DFT results

formula & space group & theory & magnetic moment [μB per atom] \\
\hline
Zr$_2$SnSe$_6$ & P-31m, trigonal & r2SCAN+rVV10 & 0.00 \\